Calculated properties

At the r²SCAN on r²SCAN+rVV10 geometries level, a surface Si atom (bonded to O and N, and to 2 O of the adsorbate; 1.6 Å below the adsorbate-free surface's top heavy atom) beside reacted RuO4 (turned into H2NO4Ru (with NH2 from the slab, on Si)) on amorphous Si₂N₂O (NH₂: 1.7 nm⁻², OH: 3.4 nm⁻², NH: 3.4 nm⁻²) (coverage 0.85 × 10¹⁴ cm⁻²) (remark: one small patch, and a learned potential made the glass; the surface is metastable, as it has a lower form; other products may be lower) shows a Bader atomic charge q(Si) in the electronic ground state of 3.17 e.
At the r²SCAN+rVV10 level, a Br atom (bonded to Ti; one of 4 alike) of intact adsorbed TiBr4 on trimethylsilylated α-cristobalite SiO₂(101) (2.4 OSiMe3/nm², 2.4 OH/nm²) (coverage 0.61 × 10¹⁴ cm⁻²) (remark: one of several forms of this termination) shows a bond distance R(Br–Ti) of 2.36 Å and a height h above the top non-H atom of the adsorbate-free slab of 1.0 Å.
At the optB88-vdW//rev-vdW-DF2 level, CH₃ adsorbed on the CH₂CHCH₂-precovered Si-terminated CoSi₂(111) surface (6.3 CH₂CHCH₂/nm²) (in-plane cell area 1.12 nm²) (remark: the same calculation in rev-vdW-DF2 missed its lab check on clean surfaces; the surface itself rearranges; the search may have missed a lower arrangement of the layer) shows an adsorption energy, with more negative values meaning stronger binding of -2.05 eV and a weakening of adsorption relative to the clean surface (positive if weaker) of 0.27 eV.
At the LAK with a full core hole on r²SCAN geometries level, an O atom (neighbours In at 2.07 Å (which has 5 O), In at 2.10 Å (6 O), In at 2.17 Å (6 O)) in amorphous In-Ga-Zn-O (In:Ga:Zn = 4:2:3) (pristine structure from quench run 5, 1 eV line broadening, absolute energy scale set by the measured peak of ZnO) (remark: not checked against measurements; a learned potential made the glass) shows an oxygen K-edge photoabsorption cross section at peak 1 of 2 of 0.93 Mb and a cross section at the 2nd of 2 maxima in the O K-edge NEXAFS of 0.83 Mb.